Computed values

We ran HSE06 hybrid DFT on Fe2Ba3O6 (I4/mmm, #139) and found that its calculated Eg^dir is 3.17 eV.
We ran r2SCAN meta-GGA on BiRu2Y5 (I4/mcm, #140) and found that its average volume per atom is 25.8 Å3/atom.
When Al2HgCsCl8 (R-3, #148) is calculated with r2SCAN+rVV10 shifted to the HSE06 gap, the static index of refraction (electronic only) is 1.74, the ε∞ is 3.01, the index of refraction at 589 nm is 1.77, the birefringence in the long-wavelength limit is 0.005, the birefringence Δn at 589 nm is 0.006 and the optical absorption edge at 1 μm⁻¹ (direct transitions only) is 3.70 eV.
We ran r2SCAN meta-GGA on Ba3(CO3)Cl4 (Pnma) and found that its occupation n_5p per Ba atom is 6.0, its Ba 5p-band center vs. VBM (occupied states) is -10.73 eV, its occupation n_2p per C atom is 1.4, its C 2p-band center vs. VBM (occupied states) is -5.59 eV, its occupation n_2p per O atom is 4.9 and its O 2p-band center vs. VBM (occupied states) is -2.82 eV.
We ran r2SCAN meta-GGA on Ir2La2Ca (P4/mbm, #127) and found that its bulk modulus K is 78 GPa.
We ran r2SCAN meta-GGA on AlAu6Pd12 (R-3, #148) and found that its average Bader volume per Pd atom is 15.6 Å³, its average Bader volume per Au atom is 17.1 Å³ and its average Bader volume per Al atom is 7.3 Å³.
When WCr2BiO8 (Cmmm, #65) is calculated with r2SCAN+U, the formation energy from the elements is -1.96 eV atom⁻¹.
When CaMgVO4F (C2/c) is calculated with r2SCAN meta-GGA (remark: elastically unstable), the C44 is 17.1 GPa, the C55 is 52.5 GPa, the C66 is 28.2 GPa, the C15 is 31.0 GPa, the C25 is -3.7 GPa and the C35 is -5.7 GPa.